Computed values

amorphous In-Zn oxide (In:Zn = 1:5), O atom (bonded to 3 In and 1 Zn; to 2 In and 1 Zn without the defect; 2.89 Å from the defect) at interstitial H (charge +1; as a hydroxyl; nearest metals Zn at 2.4 Å, Zn at 2.4 Å, Zn at 2.5 Å, In at 2.7 Å and Zn at 2.7 Å)
functional: LAK on r²SCAN geometries
remark: such values missed their lab check; a learned potential made the glass
C_Q (e²qQ/h) of ¹⁷O: 2.78 MHz

amorphous In-Ga-Zn oxide (In:Ga:Zn = 3:1:1), O atom (bonded to 2 In and 1 Ga at 1.80 to 2.09 Å), defect-free, quenched sample 5
functional: HSE06 on r²SCAN geometries
remark: such values missed their lab check; a learned potential made the glass
C_Q (e²qQ/h) of ¹⁷O: 4.68 MHz

amorphous In-Ga-Zn oxide (In:Ga:Zn = 4:1:1), O atom (bonded to 2 In and 1 Ga; to 2 In, 1 Ga and 1 Zn without the defect; 2.61 Å from the defect) at an O vacancy with one H 3.6 Å away (charge -1; as H on metal; the missing O was bonded to 2 In, 1 Ga and 1 Zn; the metals nearest to the vacant site are Zn at 1.8 Å, In at 1.8 Å, Zn at 2.5 Å, In at 2.7 Å and In at 3.5 Å)
functional: r2SCAN meta-GGA
remark: such values missed their lab check; a learned potential made the glass; it may ionize in a larger cell; metals trap two of the electrons, and in HSE06 such forms are almost never as stable as charge +1
C_Q (e²qQ/h) of ¹⁷O: 4.85 MHz
η$_{Q}$: 0.74

am-In$_{2}$O$_{3}$, O atom (bonded to 3 In; to 4 In without the defect; 3.78 Å from the defect) at interstitial H (charge -1; as H on metal; nearest metals In at 1.9 Å, In at 2.1 Å, In at 2.9 Å, In at 3.3 Å and In at 3.4 Å)
functional: LAK on r²SCAN geometries
remark: such values missed their lab check; a learned potential made the glass; usually not the lowest form at this charge
C_Q (e²qQ/h) of ¹⁷O: -3.26 MHz